Calculated properties

Calculations on cubic BaPt (Fm3̄m) with HSEsol yield a net moment of 0.00 μB per atom.
With r²SCAN+D4, we obtain for monoclinic PSBr₇ (C2/m) a net moment of 0.00 μB per atom.
Calculations on orthorhombic Cs₅AuSe₂ (Imm2) with hybrid DFT (HSE06) yield a net moment of 0.00 μB per atom.
Calculations on monoclinic La₂MnVO₆ (C2/m) with r²SCAN+rVV10 yield a net moment of 0.00 μB per atom.